freestanding (101)-oriented Hf0.5Zr0.5O2 thin film 8 cation layers thick, cut from the ferroelectric orthorhombic Pca2_1 phase, [001] polar axis, Hf and Zr on alternating atomic planes, HF adsorbed on both surfaces at 1 per 37 Å² each | r2SCAN+rVV10 (remark: not checked against measurements; it may have no barrier to the lower form; only metastable) | deviation of the cation interplanar spacing d_7,8 from its bulk value (planes indexed from the surface with positive polarization charge): -7.3 %
freestanding HfO2 membrane with (011) faces and 8 cation layers, derived from the centrosymmetric Pbcn polymorph, indexed in a 4.9 × 5.7 × 5.2 Å basis, double-sided H2O adsorption, 2 per side per 38 Å² cell | r2SCAN+rVV10 (remark: not checked against measurements; sensitive to the arrangement of H) | relaxation of the metal-layer spacing d_7,8 compared with the bulk crystal (first layer on the side with the higher vacuum energy level): -3.1 %